DFT results

Q: What does PBEsol on HSE06 geometries give for a nearest-neighbor Y$_{Al}$–H$_{i}$ pair in alpha-Al$_{2}$O$_{3}$ (spin-1/2 center with charge 0 and roughly C1 symmetry) (remark: this charge is never the stable one)?
A: The integrated spin density summed over all Al sites is 0.03 electrons, the integrated spin density summed over all H sites is 0.61 electrons, the integrated spin density summed over all O sites is 0.36 electrons and the integrated spin density summed over all Y sites is 0.00 electrons.

Task: estimate the DD-PBE0 on HSE06 geometries result for Zn$_{Al}$ in wurtzite AlN (spin-1/2 defect with charge 0 in a roughly C_3v configuration).
Answer: integrated spin density summed over all Al sites 0.00 electrons, integrated spin density summed over all N sites 0.95 electrons and integrated spin density summed over all Zn sites 0.05 electrons

Task: estimate the DD-PBE0 on HSE06 geometries result for a nearest-neighbor Al$_{Hf}$–Ti$_{Hf}$ pair in baddeleyite-type HfO$_{2}$ (spin-1/2 center with charge 0 and roughly C1 symmetry) (remark: a lower, rearranged state exists).
Answer: integrated spin density summed over all Al sites -0.01 electrons, integrated spin density summed over all Hf sites -0.01 electrons, integrated spin density summed over all O sites 1.04 electrons and integrated spin density summed over all Ti sites -0.02 electrons